Y5Pt4 (C2/m)
functional: optB86b-vdW
density of states N(E) averaged over approximately EF ± 0.4 eV: 0.727 states/eV per atom

CaMg8Y3 (No. 156), neutral yttrium vacancy defect (next to 3 Ca, 12 Mg and 1 Y), 36-atom supercell
functional: r2SCAN
density of states N(E) averaged over approximately EF ± 0.4 eV: 0.849 states/eV per atom